Within optB88-vdW, Rb_Ba in tetragonal Ba2Nb5O9 (P4/mmm) (substituted fraction x = 1/4) (remark: doubtful: it includes the strain energy of another functional's geometry) is found to have a substitutional energy of 1.8 eV.

Ba_Sr (15-fold site) in monoclinic Sr3Cu4Al2 (C2/m) (substituted fraction x = 1/9) was studied in MS-B86bl (remark: doubtful: it includes the strain energy of another functional's geometry), where its substitutional energy equals 0.2 eV.

Within r²SCAN, Pb_Sn in rock-salt SnSe (substituted fraction x = 1/16) is found to have a substitutional energy of -0.5 eV.

Within PET-MAD-S 1.6 (machine-learned potential), the (10-10) surface plane of hexagonal La3Au2Ag3 (P-62m) (6.4 Å slab) is found to have an E_surf of 1.1 J/m2.

Within optB86b-vdW, Co_Ru in tetragonal Ru2NiB2 (P4/mbm) (substituted fraction x = 1/16) (remark: doubtful: it includes the strain energy of another functional's geometry) is found to have a substitutional energy of 0.1 eV.

Neutral Ga_Al in tetragonal ScGa3Al2N6 (P-4m2) (48 atoms per supercell, pure elements as reference) was studied in PET-OMat-S (machine-learned potential), where its defect formation enthalpy ΔHf equals 1.8 eV.

Within PBEsol, a (001) film of Pt2NiCu3 (about 11 Å thick (on the ordered crystal's own axes), with Co for the outermost Cu) (remark: doubtful) is found to have a density of states N(E) averaged over approximately EF ± 0.2 eV of 1.258 states/eV per atom and a spin polarization near EF of -50.24 %.

Within MACE-MPA-0 (machine-learned potential), neutral V_Sn in hexagonal Hf6MnSn2 (P-62m) (27 atoms per supercell, pure elements as reference) (remark: doubtful: it relaxed to a cell whose proportions differ from the given one's by over 8%) is found to have a defect formation enthalpy ΔHf of 3.0 eV.

tetragonal TiMo5Al2 (P-4m2) was studied in r²SCAN, where its density of states N(E) averaged over approximately EF ± 0.4 eV equals 0.598 states/eV per atom.

Within HSE06, the (010) surface plane of monoclinic BaSrCrO4 (P2_1/m) (8.7 Å slab) is found to have a magnetic moment per atom of 0.3 Bohr magnetons per atom.

monoclinic Sc6Pt4AlGa (C2/m) was studied in r²SCAN, where its density of states N(E) averaged over approximately EF ± 0.4 eV equals 0.549 states/eV per atom and its formation energy referenced to the Immm phases of Sc3Pt2Al and Sc3Pt2Ga equals 0.920 meV per atom.

Within r²SCAN, Mg_Ti in tetragonal TiCoNi2Al4 (P4/mmm) (substituted fraction x = 1/4) is found to have a density of states N(E) averaged over approximately EF ± 0.4 eV of 0.498 states/eV per atom.

Within HSE06, Sc5Co4Pd (P4/mmm) is found to have a density of states N(E) averaged over approximately EF ± 0.2 eV of 0.331 states/eV per atom.

Within r²SCAN, the (010) surface of MnFeB2 (Amm2) (5.8 Å film) is found to have an average nearest-neighbor distance of 1.942 Å, a film thickness (nucleus to nucleus) of 4.460 Å and a minimum distance between any two atoms of 1.719 Å.

The (010) surface plane of monoclinic In3Al2PSb4 (Cm) (6.6 Å slab) was studied in PBEsol, where its E_surf equals 0.5 J/m2.

Au_Pd (site 1 of 3) in tetragonal PtPd5Ag4 (P4/mmm) (substituted fraction x = 1/20) was studied in r²SCAN (remark: doubtful: a missing or small moment may come from starting with too little spin, or none), where its density of states N(E) averaged over approximately EF ± 0.4 eV equals 0.726 states/eV per atom.

Within r²SCAN, neutral V_Zr (4-fold site) in tetragonal Zr5TaGe4 (P4/m) (30 atoms per supercell, pure elements as reference) is found to have a defect formation enthalpy ΔHf of 3.0 eV.

Neutral H_i in orthorhombic HfTiGe2O8 (Imm2) (24 atoms per supercell, pure elements as reference) was studied in AM05 (remark: doubtful: it includes the strain energy of another functional's geometry), where its defect formation enthalpy ΔHf equals 0.4 eV.

tetragonal Y4ZnAl (P4/mmm) was studied in r²SCAN, where its density of states N(E) averaged over approximately EF ± 0.2 eV equals 1.015 states/eV per atom.

Ba_La in rhombohedral Rb3LaCl6 (R-3) (substituted fraction x = 1/4) was studied in r²SCAN0, where its calculated max. energy gap near EF equals 6.492 eV, its calculated ε(lowest unoccupied) − ε(highest occupied) equals 0.868 eV, its net spin magnetization integrated over the cell equals 1 μ_B and its largest on-site spin moment equals 0.147 μ_B.

Within PBEsol, tetragonal Hf5In3 (P4/mmm) is found to have an elastic stiffness c33 of 168.2 GPa, an elastic stiffness c44 of 72.27 GPa, a Hill-averaged Poisson ratio of 0.314, a longitudinal sound velocity vl (polycrystalline) of 3.632 km/s, a transverse elastic wave velocity in the polycrystal of 1.890 km/s and a θD^el of 227.5 K.

The (11-20) surface plane of rhombohedral LaAuCu2 (R3m) (8.6 Å slab) was studied in optPBE-vdW, where its calculated bandgap energy equals 0.0 eV.

Within HSE06, the (001) surface plane of monoclinic KAuCl4 (P2_1/c) (6.0 Å slab) is found to have a VBM depth below vacuum of 7.9 eV.

Within r²SCAN, the (110) surface of ScAg2Zn (P4mm) (4.7 Å film) is found to have an average nearest-neighbor distance of 2.757 Å, a film thickness (nucleus to nucleus) of 2.966 Å and a minimum distance between any two atoms of 2.709 Å.

Ti substituting for Zr (17-fold site) in Zr5CSb3 (P63/mcm) (1 in 20) was studied in HSE06, where its density of states N(E) averaged over approximately EF ± 0.4 eV equals 0.445 states/eV per atom.

Within PBEsol, Ge substituting for C (next to 1 Nb and 3 Ta) in Ta2NbSiC4 (P3m1) (1 in 16) is found to have a density of states N(E) averaged over approximately EF ± 0.4 eV of 0.351 states/eV per atom.

Within SCAN+rVV10, the (001) surface plane of orthorhombic TaVSi (Pnma) (11.8 Å slab) (remark: doubtful: it includes the strain energy of another functional's geometry) is found to have an E_surf of 3.2 J/m2.

Within WC, neutral V_In in rhombohedral InMn2GaO6 (R3) (40 atoms per supercell, pure elements as reference) (remark: doubtful: it includes the strain energy of another functional's geometry) is found to have a defect formation enthalpy ΔHf of 2.4 eV.

Within mBEEF, the (110) surface of Ti4RuAg (P4/mmm) (8.5 Å film) is found to have a density of states N(E) averaged over approximately EF ± 0.2 eV of 0.993 states/eV per atom.

Within TPSS, the (010) surface plane of monoclinic ScInZnSe3 (P2_1/m) (7.8 Å slab) is found to have a VBM depth below vacuum of 4.9 eV.

monoclinic Sc2Sb2Se3Te3 (Cm) was studied in HSEsol+SOC, where its calculated lowest direct bandgap equals 0.740 eV.

Neutral V_Te (site 2 of 2) in rhombohedral Co2PdNiTe6 (R3) (30-atom supercell) was studied in r²SCAN (remark: doubtful: it relaxed to a cell whose proportions differ from the given one's by over 8%), where its density of states N(E) averaged over approximately EF ± 0.4 eV equals 0.630 states/eV per atom.